DFT results

1. ZnAlPSe (R3m, #160), +2.4% biaxial strain in the (0001) plane: r²SCAN0 calculated band-gap energy 3.72 eV
2. Cu4Ta3NbO12 (C2): MACE-MPA-0 (machine-learned potential) average volume per atom 14.6 Å^3/atom